First-principles data

r²SCAN+rVV10 gives a surface W atom (bonded to 10 W, and to O of the adsorbate; 0.2 Å above the adsorbate-free surface's top heavy atom; one of 3 alike) beside intact adsorbed Hf(OMe)4 on clean (110) surface of tungsten (coverage 0.88 per nm²) a length of the shortest tungsten–tungsten bond of 2.72 Å, a largest bonded W–W distance of 3.23 Å and an interatomic distance of the W-O bond (substrate to adsorbate) of 2.09 Å.
HSE06 predicts that the H_{i}-O_{i} associate in m-HfO2 (in its lowest form at each charge) (remark: not checked against measurements) has an ε(+1/-1) − E_VBM at ΔV/V = -1.5% (hydrostatic) of 2.083 eV, an ε(+1/-1) − E_VBM at ΔV/V = +1.5% (hydrostatic) of 2.060 eV, a defect level E(+1/-1) − Ev, (001) biaxial strain of -2% of 2.064 eV, a defect level E(+1/-1) − Ev, (001) biaxial strain of +2% of 2.093 eV, an ε(+1/-1) − E_VBM under [100] uniaxial stress at -1% strain of 2.075 eV and an ε(+1/-1) − E_VBM under [100] uniaxial stress at +1% strain of 2.048 eV.
HSE06 ΔSCF predicts that an N atom (bonded to 4 Ga at 1.91 to 1.97 Å; 2.4 Å from the defect's centre; 6.1 Å into the GaN from the interface at the N face (000-1) of GaN) at interstitial H (charge -1; 5.5 Å into the GaN from the interface at the Ga face (0001) of GaN) in a stack of pseudomorphic Al0.25Ga0.75N on GaN(0001) (remark: atoms' shifts narrowly missed their lab check; one small model of the interface; the alloy is an ordered stand-in) has a ΔEB(N 1s) relative to the same atom in the defect-free system of -0.81 eV.
r²SCAN+rVV10 predicts that polar orthorhombic (Pca21) ZrO2 with Gd on 6.25% of the cation sites and compensating vacancies on 1.56% of the O sites ((001) film at +1% biaxial strain, one quasi-random Zr30Gd2O63 cell, lowest unconstrained path found for polarization reversal in 32 formula units) (remark: not checked against measurements) has a polarization reversal barrier of 17.8 meV per formula unit.
rev-vdW-DF2 gives CH4 adsorbed on Ir(111) already carrying 7.8 CH adsorbates per square nanometre (1.03 nm² cell) a Bader net charge Q_ads of -0.01 e, an adsorbate-induced work function change of 0.05 eV and a wavenumber of the stiffest harmonic adsorbate mode of 3048 1/cm.
HSE06-D3(BJ)//r²SCAN+rVV10 gives the etch step (*O)3Si(OH) + HCl(g) → (*O)3SiCl + H2O(g) (HCl replacing OH) on amorphous SiO2 surface with 1.4 free OH/nm² (at the Si that starts bonded to O at 1.62, O at 1.63, O at 1.65 and O at 1.66 Å, whose 1.62 Å bond breaks, 1.45 nm² cell) (remark: one patch of a glass that a learned potential made; one site of one small amorphous model; the surface is metastable, as it has a lower form) a computed HOMO–LUMO gap of the thin slab before the step, including surface states of 6.89 eV, a vacuum-aligned HOMO level of the starting slab of -8.95 eV, an E_LUMO − E_vac of the slab before reaction of -2.05 eV, a computed Eg (thin slab with surface states, after the step, any gaseous product desorbed) of 6.89 eV, an E_HOMO of the reacted slab (E_vac = 0, any gas product removed) of -8.90 eV and a lowest unoccupied energy level of the slab relative to vacuum after the reaction step and removal of any gaseous product of -2.01 eV.
rev-vdW-DF2 gives Al/Sc-terminated Al3Sc(111): Al(Me-amd)I2* -> AlI2* + Me-amd* (Me-amd: N,N'-dimethylacetamidinate) (remark: DFT didn't follow the whole path) a d(Al–N) at the transition state for the bond being cleaved of 2.47 Å, a magnitude of the TS imaginary frequency with the slab atoms held fixed of 147 1/cm, a net Bader charge of the adsorbate at the transition state of -1.65 e and a change in forward activation energy on including zero-point energy of -0.01 eV.
collision-limit rate theory on r²SCAN-D4//ωB97X-D3(BJ) predicts that gas-phase ligand exchange between WOF4 and AlCl3 to form WOClF3 and AlCl2F (remark: not checked against measurements; no saddle was found, and the real rate may be far lower) has an upper-bound log₁₀[k∞(100 °C)/(cm³ molec⁻¹ s⁻¹)] of -9.7, an upper-bound log₁₀[k∞(200 °C)/(cm³ molec⁻¹ s⁻¹)] of -9.6, an upper-bound log₁₀[k∞(300 °C)/(cm³ molec⁻¹ s⁻¹)] of -9.6 and an upper-bound log₁₀[k∞(400 °C)/(cm³ molec⁻¹ s⁻¹)] of -9.6.
rev-vdW-DF2 gives Co(CH2CHCH2) adsorbed on Co/Si-terminated CoSi(100) precovered with 8.5 SiCl per nm² (1.17 nm² cell) (remark: the search may have missed a lower arrangement of the layer) a nearest surface Si distance from adsorbate Co of 2.31 Å, a minimum Co-Co bond length between adsorbate and surface of 2.63 Å, a nearest surface Si distance from adsorbate C of 1.94 Å, a maximum C-H bond length within the adsorbate of 1.10 Å, a maximum Co-C bond length within the adsorbate of 2.13 Å and a maximum C-C bond length within the adsorbate of 1.49 Å.
r²SCAN gives a Zn atom (bonded to 4 O at 1.88 to 2.17 Å) in a-InZnO (In:Zn = 1:3) (defect-free, quenched sample 1) (remark: such values missed their lab check; a learned potential made the glass; the sign means little, as η is near 1) a ⁶⁷Zn C_Q of -34.8 MHz and an EFG asymmetry parameter η of 0.90.
r²SCAN+rVV10 predicts that ZrCp(NMe2)3 adsorbed on bare AlN(10-10) (coverage 0.59 per nm², intact) (remark: partly dissociated, with a bond stretched by over 18%; at best metastable, as a reacted form is lower in r2SCAN+rVV10) has an adsorption-induced deformation energy of the surface of 0.96 eV, an E_def(adsorbate) of 3.61 eV, an interaction energy of the deformed adsorbate and surface of -8.97 eV and a nonlocal dispersion contribution to the adsorption energy of -1.02 eV.
rev-vdW-DF2 predicts that a CH overlayer on the Si-terminated (011) face of IrSi (b < a < c axis setting) (1.57 nm² cell) has an eΦ at an adsorbate coverage of 0.6 per nm² of 4.88 eV and an average Bader charge per adsorbate at a coverage of 0.6 nm⁻² of -0.93 e.
harmonic transition-state theory on RPBE//rev-vdW-DF2 predicts that HN(CH3)2_ads → N(CH3)2_ads + H_ads on silicon-terminated NbSi2(10-12) has a log10 k_fwd (s⁻¹) at 200 °C of 3.4, a log10 k_fwd (s⁻¹) at 300 °C of 5.0, a log10 k_fwd (s⁻¹) at 400 °C of 6.2, a log10 of the reverse reaction rate per site in s⁻¹ at unit coverages and 300 °C of 2.5 and a log10 of the reactive uptake coefficient per gas-surface collision at T = 300 °C of -8.4.
PBE0-D3(BJ)//ωB97X-D3(BJ) predicts that the gas-phase dissociative ionization e⁻ + SiMe2(SMe) → SiMe(SMe) + CH3⁺ + 2 e⁻ (remark: not checked against measurements) has a thermochemical threshold at 0 K of 12.26 eV.
PBEsol on r²SCAN geometries gives an Mo atom dissolved interstitially in amorphous HfAl2O5 (charge 0, mean over cells) (remark: not checked against measurements; a learned potential made the glass; a saddle is unconfirmed; a lower path may be missing) a migration energy barrier to a distance of 10 Å, referenced to the lowest site of 3.25 eV.
r²SCAN predicts that a Zn atom (bonded to 4 O; 3.62 Å from the defect) at interstitial H (charge +1; as a hydroxyl; nearest metals Ga at 2.4 Å, Zn at 2.6 Å, In at 2.6 Å, Ga at 3.1 Å and Ga at 3.5 Å) in amorphous oxide with a metal composition of In:Ga:Zn = 1:1:4 (remark: not checked against measurements; a learned potential made the glass; without the cell's charged background, about 0.2 eV higher per unit of positive charge; with the core hole its sign may differ) has a ΔEB(Zn 1s, initial state) with respect to the pristine-film Zn average of 0.33 eV and a change in the atom's initial-state Zn 1s binding energy on introducing the defect of 0.03 eV.
LDA gives a 3-layer stack of MoSi2N4 in AbBcBbA BaAcAaB AbBcBbA stacking (sites lettered from the bottom, anions in capitals) (remark: not checked against measurements) an a (fixed at the monolayer value) of 2.878 Å, a Δφ (electrostatic potential in vacuum, above minus below) of 0.0 mV and an out-of-plane polarization P_2D (positive upward) of 0.000 pC/m.
r²SCAN gives the Y_{Zr}-H_{i} associate in HfZrO4 in Pc, #7 (polar orthorhombic phase, Hf and Zr in alternate (001) planes, charge -2, C1 symmetry, atom: the defect's H, with 1 Hf, 1 Zr, 5 O and 1 Y as neighbours) a largest wavenumber from the one-atom partial Hessian (rest of the lattice frozen) of 1448 1/cm, an Einstein wavenumber along the intermediate principal axis (all other atoms fixed) of 1215 1/cm and an Einstein wavenumber along the softest principal axis (all other atoms fixed) of 1076 1/cm.
rev-vdW-DF2 predicts that an ordered monolayer of the phosphonic acid C12H27O3P (R-PO(OH)2 → RPO3H* + ½ H2, R = dodecyl) on bare Rh(111) (3.22 molecules per nm², 1 per cell) has a n(gauche) for the tail bonds of 0 per cell, a mean number of adsorbate–substrate bonds of 2 per molecule and an average O–Rh bond length (molecule–surface) of 2.12 Å.
LDA predicts that Sn-doped CaTiO3 perovskite (6 Sn replacing Ti per 8 f.u.) (one quasi-random cell, stress-free, space group P21, pseudocubic axes a ≤ b ≤ c, single domain at 0 K and fixed strain) (remark: not checked against measurements; r2SCAN+rVV10 overestimates undoped CaTiO3's permittivity) has a differential permittivity along a averaged over fields from −1 to +1 MV/cm of 38.4, an induced dipole moment per unit volume along a at 1 MV/cm (stiffer bias polarity) of 2.61 μC cm⁻², an energy storage density at 1 MV/cm along the a axis, in the stiffer sense of 1.27 J/cm³, an a-axis polarisation induced by a field of 1 MV/cm in the more polarisable sense of 4.01 μC cm⁻² and an energy storage density at 1 MV/cm along the a axis, in the softer sense of 2.37 J/cm³.
rev-vdW-DF2 predicts that the reaction TiBr4* + SiI3* → TiBr3* + SiBrI3* on Si-terminated TiSi(210) (axes b < c < a) (remark: this method puts whole depositions too far uphill; an adsorbate has partly split) has a ΔrE for separately adsorbed species of 0.44 eV.
scalar-relativistic Hartree-Fock predicts that an isolated neutral Cu–As atom pair (lowest electronic state found, relative to the separate atoms) (remark: not checked against measurements) has an interatomic potential at 1.2 Å of 38.48 eV, an interatomic potential at 1.3 Å of 24.75 eV, an interatomic potential at 1.4 Å of 15.88 eV, an interatomic potential at 1.5 Å of 10.15 eV, an interatomic potential at 1.6 Å of 6.390 eV and an interatomic potential at 1.8 Å of 2.269 eV.
r²SCAN-D4//PBE0-D3(BJ) predicts that the gas-phase reaction Nb(SiMe3)Cl4 → NbCl4 + SiMe3 (remark: not checked against measurements) has a bond dissociation enthalpy at 298 K of 148.7 kJ mol⁻¹.
transition-state theory on HSE06-D3(BJ)//r²SCAN+rVV10 gives tricarbonyl(trimethylenemethane)ruthenium adsorbed on a full inhibitor layer of (dimethylamino)trimethylsilane (bound by SiMe3(NMe2) + H* → SiC3H9* + C2H7N; 3.0 per nm²) on hydroxylated (-111) surface of monoclinic ZrO2, with 4.5 bridging OH groups per nm² (1.33 nm² cell, gas at 10 Pa) (remark: not checked against measurements; with estimated vibrations) a log10 of the equilibrium site occupancy (fraction of sites) by the intact molecule at 250 °C, neglecting reactions of -9.6.